DFT results

[r²SCAN+rVV10] TaNi7As2 in I4/mmm, neutral Ta-on-Ni antisite (12-fold site), 50-atom cell: density of states within about 0.4 eV of the Fermi level = 0.587 states/eV per atom
[DFT (PBEsol)] Ta3V2N5 (tantalum vanadium nitride) in P-6m2, #187, neutral tantalum vacancy (Vac_Ta) (site 1 of 2), 40-atom supercell: density of states within about 0.4 eV of the Fermi level = 0.233 states/eV per atom
[DFT (PBEsol)] Al3Ga5N7P in Cm, #8, manganese-on-aluminum substitution (Mn_Al) (site 2 of 3), sublattice concentration 1/6 (remark: doubtful: the moment doesn't fit the electron count, so bands are partly filled on this k-mesh): density of states within about 0.4 eV of the Fermi level = 0.102 states/eV per atom, spin polarisation near the Fermi level = 79.92 %, net spin moment of the cell = 4.503 μB, largest spin moment on one atom = 3.618 μB
[r²SCAN+SOC] AgGa2Se4 (silver gallium selenide) in P-42m, #111, indium-on-silver substitution (In_Ag), sublattice concentration 1/4: density of states within about 0.4 eV of the Fermi level = 0.361 states/eV per atom
[HSE06 hybrid DFT] Sr2TiGaO6 (strontium titanium gallium oxide) in Fm-3m, #225, neutral strontium vacancy (V_Sr), 30-atom supercell: density of states within about 0.4 eV of the Fermi level = 0.505 states/eV per atom
[HSEsol] Ti-Ag-Al compound Ti3AgAl4 in P2/m, #10, neutral silver vacancy (V_Ag), 32-atom supercell: density of states within about 0.4 eV of the Fermi level = 0.542 states/eV per atom
[AM05] Co3CuS8 (cobalt copper sulfide) in R-3, #148, selenium-on-sulfur substitution (Se_S) (next to 3 Co and 1 S), sublattice concentration 1/16: density of states within about 0.4 eV of the Fermi level = 0.575 states/eV per atom
[HISS] Ca-Ni-Cu-Ga compound Ca2Ni3CuGa4 in P-4m2, #115, neutral nickel vacancy (V_Ni) (4-fold site), 30-atom supercell: density of states within about 0.4 eV of the Fermi level = 0.389 states/eV per atom
[HSE06 hybrid DFT] Sc3ZnO (scandium zinc oxide) in Pm-3m, #221, neutral scandium on the zinc site (Sc_Zn), 40-atom supercell: density of states within about 0.4 eV of the Fermi level = 0.405 states/eV per atom
[SOGGA] B1 indium(III) arsenide, germanium-on-indium substitution (Ge_In), sublattice concentration 1/16: density of states within about 0.4 eV of the Fermi level = 0.531 states/eV per atom
[HSE06 hybrid DFT] Heusler AlCu2Ti, germanium-on-titanium substitution (Ge_Ti), sublattice concentration 1/8: density of states within about 0.4 eV of the Fermi level = 0.267 states/eV per atom
[DFT-LDA] fluorite-type PtSn2, manganese-on-tin substitution (Mn_Sn), sublattice concentration 1/16: density of states within about 0.4 eV of the Fermi level = 0.365 states/eV per atom, spin polarisation near the Fermi level = -1.71 %, net spin moment of the cell = 4.2 μB, largest spin moment on one atom = 4.053 μB